| crystal | symmetry | case | functional | remark | effective mass of electrons [m0] |
|---|---|---|---|---|---|
| BN | Fmm2, No. 42 | - | LDA | - | 0.46 |
| BiSb3Se4Te2 | Pm, No. 6 | -3% biaxial strain in the (001) plane | PBE+D3 | doubtful | 0.13 |